{"formula": "InGaZnO4", "sg": "P2/m", "case": "Ag on Ga's site, Ga and Zn ordered in rows, charge +1, spin 1/2, about Cs symmetry, nucleus: In with 6 O at 2.13 to 2.23 Å, 4.86 Å from the atom with the most spin, mean of 2 alike", "xc": "HSE06", "remark": "the sign means little, as η is near 1", "¹¹⁵In nuclear quadrupole coupling constant [MHz]": 158, "asymmetry parameter of the electric-field-gradient (EFG) tensor": 0.95}
{"formula": "bixbyite In2O3", "sg": "Ia-3", "case": "F on O's site next to a vacancy of In, charge -1, spin 1/2, on the In site with 6 O at a mean 2.19 Å, about C1 symmetry, nucleus: In with 6 O at 2.13 to 2.26 Å, 4.76 Å from the atom with the most spin", "xc": "HSE06", "remark": "this charge is never the stable one", "¹¹⁵In nuclear quadrupole coupling constant [MHz]": -90.1, "asymmetry parameter of the electric-field-gradient (EFG) tensor": 0.71, "local spin population from Voronoi analysis [electrons]": 0.001, "s-projected spin magnetization within the atom's PAW sphere [electrons]": -0.001, "d-projected spin magnetization within the atom's PAW sphere [electrons]": 0.001}